First-principles data

| compound | space group | theory | net magnetic moment [μB per atom] |
|---|---|---|---|
| Al₄BaCoSi₂ | P4/mmm, no. 123 | r²SCAN | 0.0 |
| BeCsO₄P | Pnma, no. 62 | r²SCAN | 0.0 |
| AlCdSbTe | R3m, no. 160 | r2SCAN+rVV10 | 0.0 |
| AuAlSe2 | P42/m | HSEsol | 0.0 |
| Au₄FNa₅O₈ | C2/m, no. 12 | r²SCAN | 0.0 |
| ZnSi(OH)6 | R3 | r²SCAN | 0.0 |
| CrSe₂ | Pnnm, no. 58 | r²SCAN | 0.7 |
| ILiO₄ | P2/c, no. 13 | rev-vdW-DF2 | 0.0 |